Calculated properties

Task: estimate the r²SCAN+rVV10 result for the reaction Si-CH3 + NH3 → Si-NH2 + CH4 of one molecule with one Si-CH3 bond in organosilicate glass (SiCOH) with two methyl groups to three Si (modelled as Si27C18O45H54) (at one 1.83 Å bond picked for a low transition state, with the attacked Si bonded to 3 O and 1 C, and the leaving C to 3 H and 1 Si at angles of 110°, 110° and 113° to the bond, with the molecule beside it, before it reacts) (remark: the glass is a bond-switching model).
Answer: distance between the attacked Si and the leaving C 1.88 Å, interatomic distance from the attacked Si center to the N of the reacting molecule 2.10 Å, N(molecule)–H(transferred) distance 1.02 Å and d(C_leaving–H_transferred) 2.62 Å

Q: What does r²SCAN+rVV10 give for the reaction Si-CH3 + H2O → Si-OH + CH4 of one molecule with one Si-CH3 bond in amorphous hydrogenated silicon carbide (a-SiC:H) containing 42 at.% hydrogen (Si₄₀C₄₄H₆₀ model) (at one 1.89 Å bond picked as typical, with the attacked Si bonded to 4 C, and the leaving C to 3 H and 1 Si at angles of 104°, 109° and 122° to the bond, with the molecule beside it, before it reacts) (remark: the glass is a bond-switching model)?
A: The distance between the attacked Si and the leaving C is 1.89 Å, the interatomic distance from the attacked Si center to the O of the reacting molecule is 5.03 Å, the O(molecule)–H(transferred) distance is 0.97 Å and the d(C_leaving–H_transferred) is 3.57 Å.

Task: estimate the r²SCAN+rVV10 result for the reaction Si-C + HCl → Si-Cl + H-C of one molecule with one Si-C bond in amorphous hydrogenated silicon carbonitride (a-SiCN:H) containing 39 at.% hydrogen (Si₃₆N₂₂C₂₈H₅₄ model) (at one 1.89 Å bond picked for a low transition state and for a low product, with the attacked Si bonded to 1 H, 1 N and 2 C, and the leaving C to 1 H and 3 Si at angles of 90°, 110° and 146° to the bond, in the product) (remark: the glass is a bond-switching model).
Answer: distance between the attacked Si and the leaving C 3.84 Å, interatomic distance from the attacked Si center to the Cl of the reacting molecule 2.09 Å, Cl(molecule)–H(transferred) distance 3.87 Å and d(C_leaving–H_transferred) 1.10 Å

Q: What does r²SCAN+rVV10 give for the reaction Si-C + NH3 → Si-NH2 + H-C of one molecule with one Si-C bond in amorphous hydrogenated silicon carbonitride (a-SiCN:H) containing 21 at.% hydrogen (Si₄₆N₃₂C₂₆H₂₈ model) (after reaction at a single typical site (originally: bond length 1.88 Å, attacked Si with 2 N and 2 C neighbors, departing C with 1 H and 3 Si at 109°, 114° and 116° to the bond)) (remark: the glass is a bond-switching model)?
A: The distance between the attacked Si and the leaving C is 2.79 Å, the interatomic distance from the attacked Si center to the N of the reacting molecule is 1.73 Å, the N(molecule)–H(transferred) distance is 1.97 Å and the d(C_leaving–H_transferred) is 1.08 Å.